Computed values

Q: What does LDA give for CaPb<sub>2</sub> in P6<sub>3</sub>/mmc (-3% biaxial strain in the (0001) plane)?
A: The theoretical band-gap energy is 0.00 eV.

Q: What does PBEsol give for pyrochlore lanthanum dititanate in Fd-3m?
A: The hole effective mass m<sub>h</sub>* harmonically averaged over directions is 0.648 m0.